Computed values

compound, space group, case, theory, remark, result, lab value
rhombohedral C1 Mg1 N2, #166, carriers: electrons, hybrid DFT (HSE06), or more, min[E_CB2(k) − E_CB1(k)] for k near the CBM (HSE06) 3 eV, -
orthorhombic Li1 Sr1 Tl4 (100) surface, #63, -, DFT (r2SCAN), -, surface energy 0.52 J m⁻², -
monoclinic Se1 Te2 Zn3, #9, -, hybrid DFT (HSE06), -, calculated bandgap 2.22 eV, -
tetragonal Ni1 V8, #139, -, DFT (r2SCAN), -, density 6.68 g/cc; energy relative to the most stable decomposition products 4 meV atom⁻¹; cohesive energy 4.74 eV per atom; DOS(EF) 0.90 per eV per atom, -
tetragonal Au1 Bi2, #139, -, r²SCAN+rVV10, -, density 13.14 g/cc; energy relative to the most stable decomposition products 169 meV atom⁻¹; cohesive energy 2.80 eV per atom; DOS(EF) 0.55 per eV per atom, -
rhombohedral Co1 Ga1 La2 O6, #148, -, DFT (r2SCAN), -, density 7.34 g/cc; energy relative to the most stable decomposition products 2 meV atom⁻¹; cohesive energy 5.99 eV per atom, -
tetragonal Ag1 In3 Sb2 Te2, #115, -, r²SCAN+rVV10, without scattering by electrons, phononic thermal conductivity κph parallel to the crystallographic a axis at 300 K from the BTE at the r2SCAN level 3.00 W m-1 K-1; b-axis κl at T = 300 K obtained by solving the BTE with the r²SCAN functional 3.00 W m-1 K-1; lattice thermal conductivity along [001] at 300 K obtained by solving the BTE with r2SCAN force constants 1.90 W m-1 K-1; mean κ_lat at 300 K with no phonon–isotope scattering (r2SCAN phonon BTE) 2.64 W m-1 K-1; largest principal value of the r2SCAN BTE lattice thermal conductivity tensor at 300 K 3.00 W m-1 K-1, -
rhombohedral Ca2 Ir3 Mn1, #166, -, "r²SCAN, with independent particles", -, extinction coefficient κ of the film at a wavelength of 248 nm 2.05; film n at 248 nm 1.50, -
YMgAg, P-62m, -, "phonons alone in r²SCAN, at 300 K", -, electronic mean free path ℓ at T = 300 K calculated with r²SCAN 5.2 nm, -
L12 YPd3, #221, -, DFT (r2SCAN), -, "electrical resistivity due to phonon scattering at 300 K in the direction of highest conductivity, calculated with r²SCAN 6.81 μΩ-cm", -
orthorhombic O3 Sn2 Sr1, #62, -, HSE06+D3, -, calculated bandgap 2.13 eV, -
Nb2CAs MAX phase, -, -, "phonons alone in r²SCAN, at 300 K", -, "electron mean free path λ at 300 K (r2SCAN, with any SOC correction) 7.3 nm; phonon contribution to the electrical resistivity at 300 K at the r2SCAN level, with any spin-orbit coupling (SOC) correction included 18.16 μΩ-cm", -
NaCl-type CeTe, -, -, DFT (r2SCAN), -, density 6.64 g/cc; cohesive energy 4.84 eV per atom, -
triclinic Ni7 Pt1 Si8, #2, -, "r²SCAN, harmonic", -, maximum phonon frequency (r2SCAN) 434 1/cm; r2SCAN minimum phonon frequency ω_min over cell-doubling modes (< 0 if imaginary) 69 1/cm; top-to-bottom frequency ratio of the lowest-lying gap in the r2SCAN phonon spectrum (set to 1 in the absence of a gap) 1.03, -
tetragonal Co1 Ga3, #136, -, revTPSS, -, density 7.40 g/cc; DOS(EF) 0.20 per eV per atom, -
orthorhombic Cs2 Te1, #62, -, optB86b-vdW, -, calculated bandgap 1.90 eV, band gap 3.3 eV
orthorhombic N1 Ti2 Zr1, #65, -, DFT (r2SCAN), -, "product λ⟨ω²⟩ of EPC constant and mean square phonon frequency in r2SCAN, with any SOC correction 329 meV²; r2SCAN logarithmically averaged phonon energy ħω_log, with the spin-orbit coupling correction if any 29.0 meV", -
monoclinic B3 Cd4 Lu1 O10 (20-1) surface, #8, -, DFT (r2SCAN), -, surface energy 0.73 J m⁻², -
CsNdZnTe3, Cmcm, -, r²SCAN+rVV10, -, density 5.41 g/cc, "density 5.45 g/cm³ (orthorhombic, 153 K, calculated from X-ray cell)"
MgAs2O6, P-31m, (11-22) surface, DFT (r2SCAN), -, surface energy 1.14 J m⁻², -
orthorhombic Au3 La1 Si2, #63, -, DFT (r2SCAN), -, photon-energy span of the hyperbolic band 0.00 eV; C* 1.1; CIELAB L* 78; a* (redness/greenness) 0.00; CIE 1976 colour parameter b* 1; minimum plasma frequency over polarization directions 4.37 eV, -
hexagonal Ge1 N3 Ti4, #194, -, DFT (r2SCAN), -, ratio of the second-largest to the largest principal plasma energy 1; planar-surface αs 35 %; visible light transmission (VLT) at 10 nm film thickness 23 %; LSPR quality factor −ε′/ε″ (λ = 633 nm) 0.573; reflectance (633 nm) 70 %; reflectivity difference ΔR between polarisations at λ = 633 nm 8 points, -
tetragonal Pd6 Pr1 Th1, #123, -, DFT (r2SCAN), -, ΔHf -0.90 eV per atom, -
orthorhombic Ge1 N2 Ti4, #63, -, DFT (PBEsol), -, average volume per atom 12.1 Å³/atom, -
tetragonal Ge1 Ti2, #140, -, DFT (r2SCAN), -, density 5.77 g/cc; energy relative to the most stable decomposition products 60 meV atom⁻¹; cohesive energy 5.03 eV per atom; DOS(EF) 0.43 per eV per atom, -
rutile GeO2, P42/mnm, -, DFT (r2SCAN), -, Debye-averaged speed of sound 5.33 km/s; maximum sound velocity over all directions 9.71 km/s; minimum sound velocity over all directions 3.38 km/s; longitudinal acoustic impedance of the polycrystalline aggregate 52.9 MRayl; minimum lattice thermal conductivity at 300 K (Cahill model) 1.61 W m-1 K-1, -
orthorhombic Mg3 Mo1 N4, #31, -, hybrid DFT (HSE06), -, calculated minimum direct energy gap 4.33 eV; calculated energy gap including spin-orbit interaction 4.24 eV, -
cubic Al1 C1 Mn3, #221, -, DFT (r2SCAN), -, average volume per atom 12.4 Å³/atom, -
monoclinic Ba1 O2 Rb2, #14, -, hybrid DFT (HSE06), -, calculated minimum direct energy gap 2.78 eV, -
orthorhombic N2 O1 Zr6, #58, -, isotropic Eliashberg theory in r²SCAN, -, r2SCAN superconducting transition temperature from isotropic Eliashberg theory 4.5 K, -
CdI2-type ZrSe2, -, -, rev-vdW-DF2, -, average volume per atom 25.1 Å³/atom, -
monoclinic Cu2 Ge1 S2 Se1, #9, -, DFT (r2SCAN), -, density 4.91 g/cc; energy relative to the most stable decomposition products 2 meV atom⁻¹; cohesive energy 3.73 eV per atom, -